[r²SCAN+U] trigonal Mn2Na14O9 (P-3, #147): 3d-projected electron count per Mn site in the occupied bands = 5.2, Mn 3d-band center vs. VBM (occupied states) = -2.23 eV, 2p-projected electron count per O site in the occupied bands = 5.4, O 2p-band center vs. VBM (occupied states) = -2.03 eV
[r²SCAN+U] monoclinic SnCrF4 (C2/c, #15): 2p-projected electron count per F site in the occupied bands = 5.6, F 2p-band center vs. VBM (occupied states) = -6.13 eV
[r²SCAN] cubic RhMoVTi (F-43m, #216): 3d-projected electron count per Ti site in the occupied bands = 2.8, occupied Ti 3d band center relative to the Fermi level = -2.50 eV, 3d-projected electron count per V site in the occupied bands = 3.8, occupied V 3d band center relative to the Fermi level = -2.33 eV, 4d-projected electron count per Mo site in the occupied bands = 5.6, occupied Mo 4d band center relative to the Fermi level = -2.32 eV
[r²SCAN+rVV10] orthorhombic SnMnBaS4 (Fdd2, #43): 5p-projected electron count per Ba site in the occupied bands = 6.0, Ba 5p-band center vs. VBM (occupied states) = -12.08 eV, 3d-projected electron count per Mn site in the occupied bands = 5.3, Mn 3d-band center vs. VBM (occupied states) = -2.24 eV, 5s-projected electron count per Sn site in the occupied bands = 1.2, Sn 5s-band center vs. VBM (occupied states) = -8.44 eV
[r²SCAN] rhombohedral Pd5Nb (R32, #155): 4d-projected electron count per Nb site in the occupied bands = 3.9, occupied Nb 4d band center relative to the Fermi level = -3.01 eV, 4d-projected electron count per Pd site in the occupied bands = 9.2, occupied Pd 4d band center relative to the Fermi level = -3.11 eV
[r²SCAN+rVV10] orthorhombic AuMgRbSe2 (Cmme, #67): 4p-projected electron count per Rb site in the occupied bands = 6.0, Rb 4p-band center vs. VBM (occupied states) = -10.93 eV, 5d-projected electron count per Au site in the occupied bands = 9.6, Au 5d-band center vs. VBM (occupied states) = -3.03 eV, 4p-projected electron count per Se site in the occupied bands = 5.1, Se 4p-band center vs. VBM (occupied states) = -2.09 eV
[r²SCAN] monoclinic LuNaAs2O7 (C2, #5): 5d-projected electron count per Lu site in the occupied bands = 1.2, Lu 5d-band center vs. VBM (occupied states) = -2.73 eV, 4f-projected electron count per Lu site in the occupied bands = 14, Lu 4f-band center vs. VBM (occupied states) = -1.15 eV, 4s-projected electron count per As site in the occupied bands = 0.5, As 4s-band center vs. VBM (occupied states) = -8.25 eV
[r²SCAN] triclinic V9Te8 (P1, #1): 3d-projected electron count per V site in the occupied bands = 3.9, V 3d-band center vs. VBM (occupied states) = -1.43 eV, 5s-projected electron count per Te site in the occupied bands = 1.8, Te 5s-band center vs. VBM (occupied states) = -11.49 eV, 5p-projected electron count per Te site in the occupied bands = 4.5, Te 5p-band center vs. VBM (occupied states) = -3.15 eV
[r²SCAN+rVV10] Ag2GeTe3 (Imm2): 4d-projected electron count per Ag site in the occupied bands = 9.9, occupied Ag 4d band center relative to the Fermi level = -4.19 eV, 4s-projected electron count per Ge site in the occupied bands = 1.5, occupied Ge 4s band center relative to the Fermi level = -9.47 eV, 4p-projected electron count per Ge site in the occupied bands = 2.4, 5s-projected electron count per Te site in the occupied bands = 1.8
[r²SCAN+U] NiU3O10 (P-1): 3d-projected electron count per Ni site in the occupied bands = 8.1, Ni 3d-band center vs. VBM (occupied states) = -2.44 eV, 6d-projected electron count per U site in the occupied bands = 1.6, U 6d-band center vs. VBM (occupied states) = -3.57 eV, 5f-projected electron count per U site in the occupied bands = 2.4, U 5f-band center vs. VBM (occupied states) = -2.19 eV
[r²SCAN] hexagonal Ba4OF6 (P63mc, #186): 5p-projected electron count per Ba site in the occupied bands = 5.9, Ba 5p-band center vs. VBM (occupied states) = -10.53 eV, 2p-projected electron count per O site in the occupied bands = 5.5, O 2p-band center vs. VBM (occupied states) = -0.10 eV, 2p-projected electron count per F site in the occupied bands = 5.8, F 2p-band center vs. VBM (occupied states) = -3.08 eV
[r²SCAN] cubic Ga3IrBa (Pm-3m, #221): 4p-projected electron count per Ga site in the occupied bands = 2.1, occupied Ga 4p band center relative to the Fermi level = -3.69 eV
[r²SCAN] hexagonal SnCu2Y (P63/mmc, #194): 4d-projected electron count per Y site in the occupied bands = 2.3, occupied Y 4d band center relative to the Fermi level = -2.23 eV, 3d-projected electron count per Cu site in the occupied bands = 9.7, occupied Cu 3d band center relative to the Fermi level = -3.12 eV, 5s-projected electron count per Sn site in the occupied bands = 1.4, occupied Sn 5s band center relative to the Fermi level = -7.81 eV
[r²SCAN+rVV10] LaSBr (P21/c): 5d-projected electron count per La site in the occupied bands = 1.7, 4f-projected electron count per La site in the occupied bands = 0.2, La 4f-band center vs. VBM (occupied states) = -1.24 eV, 3p-projected electron count per S site in the occupied bands = 4.7, S 3p-band center vs. VBM (occupied states) = -1.38 eV, 4p-projected electron count per Br site in the occupied bands = 5.4
[r²SCAN] tetragonal CeLaSi (I4/mmm, #139): 5d-projected electron count per La site in the occupied bands = 2.1, occupied La 5d band center relative to the Fermi level = -1.47 eV, 4f-projected electron count per La site in the occupied bands = 0.1, occupied La 4f band center relative to the Fermi level = -1.12 eV, 5d-projected electron count per Ce site in the occupied bands = 2.4, occupied Ce 5d band center relative to the Fermi level = -1.51 eV
[r²SCAN] orthorhombic PtYbGe2 (Immm, #71): 5d-projected electron count per Yb site in the occupied bands = 1.9, occupied Yb 5d band center relative to the Fermi level = -4.22 eV, 4f-projected electron count per Yb site in the occupied bands = 13.7, occupied Yb 4f band center relative to the Fermi level = -0.32 eV, 5d-projected electron count per Pt site in the occupied bands = 8.9, occupied Pt 5d band center relative to the Fermi level = -4.20 eV